DFT results

## CaAl2O4 (P21/m)
HSE06 results
calculated E$_g$^dir: 6.89 eV

## Ca$_3$Co$_2$O$_7$ (Cmc2$_1$)
r²SCANh results
calculated E$_g$^dir: 1.65 eV
ρ: 4.53 g/cc
energy relative to the most stable decomposition products: 64 meV per atom

## Ag$_2$HgGeSe$_4$ (P1)
r²SCAN+rVV10 results
B$_0$: 39 GPa

## Bi$_2$MgTe$_4$ (R-3m)
r²SCAN+rVV10 results
ΔE$_f$: -0.48 eV per atom